First-principles data

According to HSE06+D3(BJ), Sb3Ga3N5As (P3m1) (at 1 GPa) has a calculated energy gap of 0.00 eV.

According to r2SCAN+SOC, Sr₂Au₃Ag₄ (Fmmm) (uniaxial [001] strain of +1.5%) has a density of states N(E) averaged over approximately EF ± 0.2 eV of 0.344 states/eV per atom.